DFT results

PET-MAD predicts that orthorhombic NiLaGeSi (110) (Cmcm, No. 63) has a machine learning force field (MLFF) energy of nondissociative H2 adsorption at MLFF-relaxed geometries of -0.17 eV and a MLIP energy of adjacent coadsorbed H2 fragments (MLIP-relaxed structures) of -0.55 eV.
PET-MAD predicts that monoclinic Fe3AsP2 (100) (P2_1/c, No. 14) has a machine learning force field (MLFF) energy of nondissociative H2 adsorption at MLFF-relaxed geometries of -0.14 eV.